With r2SCAN+rVV10, we obtain for Mn6 cluster adsorbed on the clean (-111) surface of monoclinic HfO2 (unreacted on the surface) (remark: this method missed its lab check; the flat form isn't level) an energy of the heaped or upright form less the flat-lying form of 0.04 eV.
With ωB97M-V//r2SCAN+rVV10, we obtain for MeSO3H adsorbed on hydroxylated α-Al2O3(0001), with 15.3 bridging OH per nm² (molecular adsorption, coverage 0.73 nm⁻²) (remark: not checked against measurements; at best metastable, as a reacted form is lower in r2SCAN+rVV10) an E_ads (negative for stable adsorption) of -0.71 eV.
Calculations on the reaction NH3(g) → NH2* + H* (dissociative adsorption) at two neighbouring rebonded atoms at a step's foot (bare Si and bare Si) on otherwise hydrogen-terminated Si(001) 2x1 surface with rebonded SB-type steps (4.73 nm² simulation cell) with RPBE//r2SCAN+rVV10 (remark: not checked against measurements) yield an E_ads of the unreacted molecule (negative = bound) of -1.01 eV and an E(product) − E(separated reactants) of -2.12 eV.
With ωB97X-D3(BJ), we obtain for gaseous AsCl2Br (name: bromodichloroarsine) a zero-point energy correction of 0.100 eV.
With PBE0-D3(BJ), we obtain for gaseous YCp2(OiPr) a shortest Y-C bond in the coordination sphere of the central atom of 2.635 Å, a longest Y–C coordination distance at the Y center of 2.659 Å, a d_Y-O (central atom-ligand bond) of 2.014 Å, an intrinsic atomic orbital partial charge on the central yttrium of 1.30 e and a Bader charge of the central Y atom of 2.04 e.
Calculations on the SiH adsorbate on the Ni/Si-terminated NiSi(111) facet with RPBE//rev-vdW-DF2 (remark: the same calculation in rev-vdW-DF2 missed its lab check) yield a formation energy ΔEf with respect to gaseous SiH4 and H2 of -0.75 eV.
Calculations on the etch step (*Ge)(*GeF)(*Si)SiF + HF(g) → (*Ge)(*GeF)SiF2 + *SiH (HF breaking the Si-Si back bond) on Si0.5Ge0.5(100)-(2×1):F (one F per dimer atom) (1.22 nm² surface cell, reaction at Si breaking its 2.35 Å bond, initial-state bond distances 1.59 Å (F), 2.35 Å (Si), 2.39 Å (Ge) and 2.47 Å (Ge)) with r2SCAN+rVV10 (remark: one random arrangement of the alloy) yield a Si-F distance at the transition state (a bond that the reaction forms) of 1.85 Å, a Si-H distance at the transition state (a bond that the reaction forms) of 1.99 Å, a fluorine–hydrogen separation in the transition state for the bond that breaks of 1.05 Å, a scissile Si–Si bond length in the transition-state geometry of 2.82 Å and a lower bound on the magnitude of the TS imaginary frequency of 485 cm-1.
With harmonic transition-state theory on r2SCAN+rVV10//rev-vdW-DF2, we obtain for the reaction Ti(CH3CH(CH3)O)2* → Ti(CH3CH(CH3)O)* + CH3CH(CH3)O* on Al-terminated Al3Ti(110) (remark: the same calculation in rev-vdW-DF2 missed its lab check on barriers; the program warned about an electronic state) a log10 of the site-normalized backward rate constant in s⁻¹ at unit coverages, 300 °C of 8.4.